Simulation summary

In replacing Sr in cubic double perovskite strontium aluminum tantalate (1 of 8 replaced) was studied in optB88-vdW (remark: doubtful: it includes the strain energy of another functional's geometry), where its substitution energy equals 6.27 eV.
Within PBEsol, the neutral In vacancy in In4CuIr [Fmmm, No. 69] (24-atom supercell, elemental reference states) is found to have a defect formation energy of 1.08 eV.
Within r²SCAN, a slab cut parallel to the (001) plane of PdLaGe2 (ca. 9 Å thick, outermost lanthanum exchanged for yttrium) is found to have a calculated band gap of 0.00 eV.
Within PET-OMat-S (machine-learned potential), Cu3Mg2P [P63/mmc, No. 194] is found to have a lowest optical phonon at the zone centre (negative if imaginary) of 85.05 cm⁻¹.